DFT results

At the a learned potential, on slabs that it relaxed and DFT didn't level, NaLi2In3Rh4F24 (R-3) shows a mean surface energy γ of the equilibrium morphology (slabs relaxed by ML force field, not by DFT) of 0.71 J m⁻², a surface area share of the dominant form in the equilibrium morphology (slabs relaxed by ML potential, not DFT) of 45 %, an equilibrium crystal shape (ECS) flatness (slabs relaxed by ML potential, not DFT) of 1.97, an equilibrium morphology elongation (slabs optimised with an ML potential, not with DFT) of 1 and a Wulff shape sphericity (MLIP-relaxed slabs, no DFT relaxation) of 0.85. According to r²SCAN+rVV10, trigonal Pr$_2$CI$_2$(0001) (P$\bar{3}$m1) has a γ$_{surf}$ of 0.12 J m⁻².